Compound; Symmetry; Case; Theory; Remark; Result
tetragonal titanium aluminide (TiAl); P4/mmm, tetragonal; L10 structure, in shear on (111) along [1-10], other stresses relaxed; RPBE; -; "true shear stress at a shear strain of 1.4% 0.72 GPa; true shear stress at a shear strain of 3.5% 1.72 GPa; true shear stress at a shear strain of 7% 3.21 GPa; true shear stress at a shear strain of 10.5% 4.69 GPa; true shear stress at a shear strain of 14% 5.96 GPa; true shear stress at a shear strain of 17.5% 6.81 GPa"
trigonal tin disulfide (SnS2); P-3m1, trigonal; 1T polytype, in shear on (0001) along [1-100], other stresses relaxed; r2SCAN+rVV10; the indices depend on the axes' setting, which may be turned 180° about c from the usual one; "true shear stress at a shear strain of 1.4% 0.12 GPa; true shear stress at a shear strain of 3.5% 0.26 GPa; true shear stress at a shear strain of 5.2% 0.34 GPa; true shear stress at a shear strain of 6.1% 0.36 GPa; true shear stress at a shear strain of 7% 0.37 GPa; true shear stress at a shear strain of 8% 0.38 GPa"
cubic aluminum phosphide (AlP); F-43m, cubic; in shear on (111) along [1-10], other stresses relaxed; r2SCAN meta-GGA; -; "true shear stress at a shear strain of 21% 7.15 GPa; true shear stress at a shear strain of 24.5% 7.84 GPa; true shear stress at a shear strain of 28% 8.43 GPa; true shear stress at a shear strain of 31.5% 8.84 GPa; true shear stress at a shear strain of 35% 8.93 GPa; true shear stress at a shear strain of 38.5% 8.63 GPa"
hexagonal niobium disilicide (NbSi2); P6_222, hexagonal; C40 structure, in shear on (0001) along [-12-10], other stresses relaxed; GGA-PBEsol; -; "true shear stress at a shear strain of 21% 22.0 GPa; true shear stress at a shear strain of 21.9% 21.8 GPa; true shear stress at a shear strain of 22.8% 9.72 GPa; true shear stress at a shear strain of 24.5% 7.33 GPa"